SnPd₃Mg₃Sb₂ (I4̄m2) was studied in r2SCAN, where its D_calc equals 6.69 g/cm^3, its E_hull (compound itself excluded from the hull) equals 11 meV atom⁻¹, its cohesive energy equals 3.49 eV per atom and its D(E_F) equals 0.40 per eV per atom. Ga₂Cu₂Sr (I4/mmm) was studied in r2SCAN, where its D_calc equals 6.25 g/cm^3, its E_hull (compound itself excluded from the hull) equals 87 meV atom⁻¹, its cohesive energy equals 3.33 eV per atom and its D(E_F) equals 0.44 per eV per atom. AuPt₂H (P3m1) was studied in r2SCAN, where its D_calc equals 18.77 g/cm^3, its cohesive energy equals 4.21 eV per atom and its D(E_F) equals 0.387 per eV per atom. NbTa₃N₆ (Cmm2) was studied in r2SCAN, where its D_calc equals 11.69 g/cm^3, its E_hull (compound itself excluded from the hull) equals 70 meV atom⁻¹, its cohesive energy equals 7.12 eV per atom and its D(E_F) equals 0.21 per eV per atom. Within r2SCAN, BaMg2Ge2 (P4/nmm) is found to have a D_calc of 4.44 g/cm^3, an E_hull (compound itself excluded from the hull) of 34 meV atom⁻¹, a cohesive energy of 3.17 eV per atom and a D(E_F) of 0.25 per eV per atom. Within PBEsol, Zn₂CsAs₂ (I4/mmm) is found to have a D_calc of 5.58 g/cm^3 and a D(E_F) of 0.27 per eV per atom. CsTiTcAs2 (I-4m2) was studied in r2SCAN, where its D_calc equals 5.70 g/cm^3, its E_hull (compound itself excluded from the hull) equals 127 meV atom⁻¹, its cohesive energy equals 4.08 eV per atom and its D(E_F) equals 0.67 per eV per atom. Within r2SCAN+rVV10, MoCs₂O₂S₂ (C2/c) is found to have a D_calc of 3.95 g/cm^3, an E_hull (compound itself excluded from the hull) of -8 meV atom⁻¹ and a cohesive energy of 4.54 eV per atom.